Computed values

Crystal & Symmetry & System & Functional & Remark & Result \\
\hline
CoPd$_{2}$NiGe$_{4}$ & Pm & - & r2SCAN+rVV10 & doubtful: it includes the strain energy of another functional's geometry & energy of formation -0.3 eV per atom \\
GeScSbSe$_{4}$ & I-4m2 & uniaxial strain ∥ [001]: +1.2% & PBEsol & doubtful: the gap is so narrow that the bands may be crossed or inverted & computed smallest direct gap 0.109 eV \\